DFT results

Ir(111)-(2×2)-O (θ = 1/4, fcc sites), surface Ir atom (bonded to H and 12 Ir; 3.5 Å below the adsorbate-free surface's top heavy atom) beside reacted Ta(NMe2)5 (split into C10H28N5Ta (on Ir and O) and 2 × H (on Ir)), θ = 0.98 nm⁻² / PBEsol ΔSCF on r2SCAN+rVV10 geometries (remark: its lab check passed, but had no case like this; other products may be lower) / Fermi-referenced Ir 4f7/2 XPS binding energy calibrated to a single measured peak 60.78 eV / Ir 4f7/2 BE shift from the substrate signal -0.03 eV